compound & symmetry & case & theory & longest Zn–neighbour distance in the first coordination sphere [Å] \\
\hline
PbZn3SSe3 & Pmm2 & +1% uniaxial strain along [010] & HSE & 2.698 \\